Simulation summary

[PBE] Ni₂O₃H₃Br (No. 11): total magnetic moment per atom = 0.00 μB per atom